Simulation summary

compound  case  theory  remark  ETS − EIS without zero-point energy [eV]
O diffusion toward the bulk at the Ir(111) surface  the most weakly bound atom of an adsorbed layer of 5.2 O atoms/nm² (3 per cell), with the others left on the surface, from its most stable site up to 2.15 Å deep to that 2.15 to 4.3 Å deep  r2SCAN+rVV10 on rescaled rev-vdW-DF2 geometries  not checked against measurements; not the effective barrier, as the route passes a lower minimum that would trap the atom  3.07
migration of the Cl atom from a deeper site toward the Al-terminated (110) surface of Al3Ta  1.4 Cl atoms/nm², from its most stable site 2.15 to 5 Å deep to that on the surface  r2SCAN+rVV10 on rescaled rev-vdW-DF2 geometries  not checked against measurements; metastable, as a structure with a displaced host atom lies over 1 eV lower; the saddle leads to a state with a displaced host atom; not the effective barrier, as the route passes a lower minimum that would trap the atom  0.15
H out-diffusion at the stepped Ru(10-15) surface  1.0 H atoms/nm², from its most stable site 2.15 to 4.3 Å deep to that up to 2.15 Å deep  RPBE on rescaled rev-vdW-DF2 geometries  not checked against measurements; not the effective barrier, as the route passes a lower minimum that would trap the atom  0.52
B diffusion into the Co/Si-terminated CoSi(100) surface  1.3 B atoms/nm², from its most stable site up to 2.15 Å deep to that 2.15 to 4.3 Å deep  r2SCAN+rVV10 on rescaled rev-vdW-DF2 geometries  not checked against measurements; the slab may have a lower magnetic state; a host atom moved far off its site; metastable, as a structure with a displaced host atom lies lower; the saddle leads to a state with a displaced host atom; not the effective barrier, as the route passes a lower minimum that would trap the atom  0.84
penetration of atomic silicon into the aluminum-terminated (110) surface of Al3Ti  1.4 Si atoms/nm², from its most stable site up to 2.15 Å deep to that 2.15 to 5 Å deep  RPBE on rescaled rev-vdW-DF2 geometries  not checked against measurements; metastable, as a structure with a displaced host atom lies over 1 eV lower; a lower minimum on the outer side makes the barrier from there higher; the saddle leads to a state with a displaced host atom; not the effective barrier, as the route passes a lower minimum that would trap the atom  0.72
S diffusion into the Si/Ti-terminated TiSi(210) surface  axes b < c < a, 1.0 S atoms/nm², from its most stable site up to 2.15 Å deep to that 2.15 to 4.3 Å deep  RPBE on rescaled rev-vdW-DF2 geometries  not checked against measurements; metastable, as a structure with a displaced host atom lies over 1 eV lower; the saddle leads to a state with a displaced host atom; not the effective barrier, as the route passes a lower minimum that would trap the atom  1.10
outward diffusion of H at the Si-terminated C49-TiSi2(021) surface  axes a < c < b, the most weakly bound atom of an adsorbed layer of 9.8 H atoms/nm² (8 per cell), with the others left on the surface, from its most stable site up to 2.37 Å deep to that on the surface  rev-vdW-DF2  not checked against measurements; the real surface would probably be partly covered by its own adatoms; metastable, as a structure with another adatom moved lies lower; not the effective barrier, as the route passes a lower minimum that would trap the atom  0.05
outward O diffusion at the mixed Ru/Si-terminated (110) surface of CsCl-type RuSi  the most weakly bound atom of an adsorbed layer of 5.5 O atoms/nm² (4 per cell), with the others left on the surface, from its most stable site 2.15 to 4.3 Å deep to that on the surface  RPBE on rescaled rev-vdW-DF2 geometries  not checked against measurements; the layer reconstructs the surface, and other reconstructions may be lower; not the effective barrier, as the route passes a lower minimum that would trap the atom  0.40
O out-diffusion at the Ni-terminated (100) face of δ-Ni2Si  axes b < a < c, the most weakly bound atom of an adsorbed layer of 9.6 O atoms/nm² (5 per cell), with the others left on the surface, from its most stable site up to 2.15 Å deep to that on the surface  r2SCAN+rVV10 on rescaled rev-vdW-DF2 geometries  not checked against measurements; a host atom moved far off its site; metastable, as a structure with a displaced host atom lies lower; magnetic, but relaxed without spin; the highest saddle may be that of a move along the surface; the saddle leads to a state with another adatom moved; not the effective barrier, as the route passes a lower minimum that would trap the atom  0.04
outward diffusion of N at the Si-terminated tetragonal WSi2(112) surface  1.2 N atoms/nm², from its most stable site 2.15 to 4.3 Å deep to that up to 2.15 Å deep  BEEF-vdW on rescaled rev-vdW-DF2 geometries  not checked against measurements; not the effective barrier, as the route passes a lower minimum that would trap the atom  0.40
penetration of atomic oxygen into the scandium-terminated (010) surface of ScSi  axes c < a < b, the most weakly bound atom of an adsorbed layer of 10.3 O atoms/nm² (6 per cell), with the others left on the surface, from its most stable site up to 2.15 Å deep to that 2.15 to 4.3 Å deep  BEEF-vdW on rescaled rev-vdW-DF2 geometries  not checked against measurements; a whole plane shifted sideways, so it may depend on the slab's size; metastable, as a structure with another adatom moved lies lower; the saddle leads to a state with a displaced host atom; not the effective barrier, as the route passes a lower minimum that would trap the atom  0.80
Si out-diffusion at the Pd(111) surface  1.7 Si atoms/nm², from its most stable site 2.15 to 4.3 Å deep to that on the surface  r2SCAN+rVV10 on rescaled rev-vdW-DF2 geometries  not checked against measurements; metastable, as a structure with a displaced host atom lies lower; the saddle leads to a state with a displaced host atom; not the effective barrier, as the route passes a lower minimum that would trap the atom  0.38